Calculated properties

We ran GGA-PBEsol on the band of the wag of CH2 bonded to C and Ru (mixed with the bend of OH bonded to Si; the lower in wavenumber of 2 such; one mode per cell) at the reacting site after the step O-H* + Ru(EtCp)(dmpd) → O-Ru(dmpd)* + EtCpH (dmpd = 2,4-dimethylpentadienyl) on α-cristobalite SiO2(101) with 4.9 single silanols per nm² (1.6 nm² cell) (remark: not checked against measurements; the product may have lower forms; rough, from few k-points) and found that its in-plane infrared intensity Ix + Iy per cell is 19 km/mol.